* AgCuTl2Cl6 (I4/mmm), (100) surface, 10.3 Å film: DFT-r2SCAN work function Φ 6.60 eV